With r²SCAN, we obtain for SrRhIrP₂ (I-4m2) a mean atomic volume of 18.6 Å^3/atom.